Crystal & System & Method & Remark & Initial-state contribution to the O 1s binding energy shift from the average over O atoms in the defect-free film [eV] & O 1s binding energy shift without final-state effects, relative to the same atom in the absence of the defect [eV] \\
\hline
amorphous-phase InGaZnO$_4$ & O atom (bonded to 2 In, 1 Ga and 1 Zn; 3.93 Å from the defect) at an O vacancy (charge +2; the missing O was bonded to 2 In and 1 Zn; nearest metals In at 2.0 Å, In at 2.1 Å, Zn at 2.8 Å, Zn at 3.5 Å and Ga at 3.6 Å) & r²SCAN & not checked against measurements; a learned potential made the glass; includes a lasting rearrangement of the glass; without the cell's charged background, about 0.2 eV higher per unit of positive charge; with the core hole its sign may differ & -0.56 & -0.20 \\